Si3Ge (P-4m2) doped with sulfur to 7.5×10²⁰ cm⁻³ (6.25% of the germanium sites), ordered alloy, periodically repeated neutral dopants, lattice constants fixed at the undoped r2SCAN values, no SOC by LAK on r2SCAN geometries (remark: not checked against measurements; its carriers are neither clearly free nor bound) -> doping-induced valence band edge shift (aligned at the host cores) -0.104 eV, retained spectral weight at the valence band maximum (VBM) 95 %, S character of the VBM 1.6 %
amorphous ternary oxide containing indium and zinc in a mole ratio of 1 to 3, Zn atom (bonded to 4 O; 2.78 Å from the defect) at an O vacancy (charge +2; the missing O was bonded to 1 In and 3 Zn; nearest metals Zn at 2.1 Å, Zn at 2.1 Å, In at 2.5 Å, Zn at 2.8 Å and In at 3.3 Å) by DFT-r2SCAN (remark: not checked against measurements; a learned potential made the glass; without the cell's charged background, about 0.2 eV higher per unit of positive charge; with the core hole its sign may differ) -> initial-state chemical shift of the Zn 1s binding energy from its mean in the defect-free film 0.59 eV, initial-state Zn 1s core-level binding energy shift relative to the same atom in the defect-free structure 0.48 eV
amorphous indium gallium zinc oxide with an atomic ratio of In:Ga:Zn = 1:3:6, H atom (neighbours Zn at 1.62 Å (which has 3 O), Zn at 1.86 Å (4 O); nearest O at 2.32 and 2.71 Å) at an O vacancy with one H 3.6 Å away (charge -1; as H on metal; the missing O was bonded to 4 Zn; the metals nearest to the vacant site are Zn at 1.6 Å, In at 1.6 Å, Zn at 1.9 Å, Zn at 3.3 Å and Zn at 3.5 Å) by DFT-r2SCAN (remark: such values missed their lab check, which had only other elements; a learned potential made the glass; metals trap two of the electrons, and in HSE06 such forms are almost never as stable as charge +1) -> ²H quadrupolar coupling constant (C_Q) 0.062 MHz, electric field gradient asymmetry parameter 0.36
amorphous ternary oxide containing indium and gallium in a mole ratio of 1 to 1, In atom (neighbours O at 2.07, 2.15, 2.18, 2.20, 2.27 and 2.28 Å; nearest metal Ga at 3.20 Å; 6.24 Å from the defect) at an O vacancy holding one H (charge 0; as H on metal; the missing O was bonded to 3 In and 1 Ga; nearest metals Ga at 2.1 Å, In at 2.5 Å, In at 2.7 Å, In at 3.2 Å and In at 3.2 Å) by LAK on r2SCAN geometries (remark: not checked against measurements; a learned potential made the glass; the isotropic part lacks core polarization; this form is never the stable one in HSE06) -> ¹¹⁵In isotropic hyperfine coupling constant 81.0 MHz, smallest-magnitude eigenvalue of the In-115 hyperfine matrix 80.0 MHz, ¹¹⁵In hyperfine interaction along the principal axis of second-strongest coupling 80.0 MHz, ¹¹⁵In HFCC (largest-magnitude principal component) 84.0 MHz
intermediate in the aqueous cleavage of the Si-Si bond of Si(SiH3)2(OH)-SiH3 (a cluster model of silicon) by water (helped by NH3), 3 further explicit waters, etchant at 1 mol/L, direct path with no adduct; at this point: with the bond broken and a new group on the center by ωB97M-V/SMD//B3LYP-D4 -> charge of the central Si in Knizia's intrinsic atomic orbital scheme 1.02 e, leaving-silicon IAO charge -0.24 e
α-alumina, (Ca_Al + C_O) complex, charge 0, spin 1/2, about C1 symmetry, nucleus: Al with 5 O at 1.85 to 1.99 Å and 1 C at 2.14 Å, 2.14 Å from the atom with the most spin by DFT-HSE06 (remark: this charge is never the stable one) -> ²⁷Al CQ -3.08 MHz, asymmetry parameter η 0.61, atomic spin population (Voronoi partitioning) 0.047 electrons, PAW-sphere s spin population of the atom 0.007 electrons, l = 1 component of the spin population in the atom's PAW sphere 0.015 electrons, d-orbital spin population in the atom's PAW sphere 0.008 electrons
amorphous Si2N2O, reaction Si-N + CH3OH → Si-OCH3 + H-N of one molecule with one Si-N bond, at one 1.74 Å bond picked for a low product, with the attacked Si bonded to 1 O and 3 N, and the leaving N to 3 Si at angles of 115° and 121° to the bond, at the transition state by r2SCAN+rVV10 (remark: a learned potential made the glass; the attacked bond doesn't fully break) -> imag. freq. (rest of host fixed) 1470 cm⁻¹, distance of the departing nitrogen atom from the attacked silicon atom 1.97 angstrom, interatomic distance from the attacked Si center to the O of the reacting molecule 1.73 angstrom, separation between the incoming molecule's O and the transferred H 1.23 angstrom, distance between the leaving-group nitrogen and the transferring hydrogen 1.39 angstrom
nickel disilicide in #225, point defect Li_Ni, Δμi ≤ 0 and vacancy E_f ≥ 0 as the only bounds on the rich limits, no limits from other compounds by DFT-r2SCAN (remark: not checked against measurements) -> defect formation energy of dissolved Li, Ni-rich chemical potentials, bulk Li reference 2.07 eV, defect formation energy of dissolved Li, Si-rich chemical potentials, bulk Li reference 1.73 eV
zinc blende ZnS in #216, point defect Sn_Zn, most stable geometry for each charge state by DFT-r2SCAN (remark: not checked against measurements) -> diagonal component of the isotropic elastic dipole tensor, P11 = P22 = P33 (charge state 0, positive for lattice expansion) 10.9 eV
zinc blende gallium arsenide in #216, (Si_As + Ga_As) complex, charge 0, spin 1/2, about C1 symmetry, nucleus: As with 4 Ga at 2.46 to 2.48 Å, 3.82 Å from the atom with the most spin by r2SCAN on HSE06 geometries (remark: sensitive to the k-mesh) -> eQV_zz/h at the ⁷⁵As nucleus 24.9 MHz, atomic spin population (Voronoi partitioning) 0.036 electrons
HfO2/SiO2 bilayer on (001) silicon, O vacancy (charge 0; 0.1 Å into the amorphous SiO2 from the Si/SiO2 interface at the channel's upper face; nearest its centre are Si at 1.3 Å, Si at 1.3 Å and O at 2.2 Å) in a stack by PBEsol on HSE06 geometries (remark: atoms' shifts narrowly missed their lab check; one small model of the interface) -> defect-induced Si 2p core-level binding energy shift (initial-state approximation, mean of 2 atoms at 1.3 Å from the defect centre) -0.17 eV, defect-induced O 1s core-level binding energy shift (initial-state approximation, mean of 2 atoms at 2.2 Å from the defect centre) 0.11 eV, defect-induced Si 2p core-level binding energy shift (initial-state approximation, mean of 2 atoms at 3.1 Å from the defect centre) 0.08 eV, defect-induced Si 2p core-level binding energy shift (initial-state approximation, mean of 2 atoms at 3.2 Å from the defect centre) 0.11 eV, defect-induced Si 2p core-level binding-energy shift without final-state effects, for an individual atom 3.5 Å from the defect centre 0.04 eV, defect-induced Si 2p core-level binding-energy shift without final-state effects, for an individual atom 3.6 Å from the defect centre 0.08 eV
T4-type C adatom (directly above a second-layer C) with a dangling bond backed by three Si, near SiO2 on the polar faces of 4H-SiC, 0.5 Å into the amorphous SiO2 from interface 1, the Si face, (0001), of 4H-SiC against SiO2, total charge +1, reaction: among the atoms of C-H + H in a bond of the channel, a step that breaks C-H, Si-C and Si-H and forms C-Si and C-H by DFT-r2SCAN (remark: one path at one site in one model; the same calculation in HSE06 missed its lab check) -> initial-state total energy relative to the neutral dangling bond plus H2 in the gas phase plus a hole at the 4H-SiC valence-band top -1.50 eV, ΔE (final state − neutral dangling bond − gas-phase H2 − hole at 4H-SiC valence-band maximum) -4.06 eV
gas-phase dissociative ionization e⁻ + CrO2H(OiPr) → CrO2H⁺ (rearranged) + OiPr + 2 e⁻ by CCSD(T)//ωB97X-D3(BJ) (remark: not checked against measurements; some of this molecule's thresholds have a large triples correction; spin-contaminated) -> thermochemical reaction threshold ΔE(0 K) 11.75 eV
cyclo[CH(SiI3)CHCHCHCH]* → (Cp)* + SiI3* step on an Si-terminated ZrSi2(021) slab in the c < a < b setting by r2SCAN+rVV10//rev-vdW-DF2 (remark: not checked against measurements) -> reaction energy with each species adsorbed separately -0.56 eV
amorphous-phase ZrSiO4, one triplet O2 molecule, most favorable site in one cell, center to nearest glass atom 2.43 Å before insertion, shortest contact after insertion 2.44 Å for O–O by PBE0-D3(BJ) on r2SCAN+rVV10 geometries (remark: not checked against measurements; a learned potential made the glass; the search can miss sites where the gas takes an electron or reacts) -> E_sol (vs. free gas, < 0 if bound) 0.34 eV
an extra N atom in amorphous Ta50C25N25, in one cell, at the most stable site, with nearby atoms Ta 2.00, Ta 2.11, Ta 2.24, Ta 2.35, Ta 2.37 Å away by DFT-r2SCAN (remark: a most stable site has a host atom moved to another place, and a lower one may have been missed; a learned potential made the glass) -> AIM charge of N -1.58 e, approximate partial molar volume of nitrogen (per atom) 2.7 Å3, largest shift in a host atom's position (one carbon atom) 3.27 angstrom